First-principles data

Within rev-vdW-DF2, F incorporated interstitially just under the mixed Al–Co termination of CoAl(110) (the most weakly bound atom of an adsorbed layer of 10.3 F atoms/nm² (7 per cell), with the others left on the surface, most stable site 2.15 to 4.3 Å deep) (remark: this method missed its lab check on pure metals; reference state: magnetic, but relaxed without spin; reference state: metastable, as a structure with another adatom moved lies lower) is found to have an E_rel with respect to F_ads of 3.88 eV.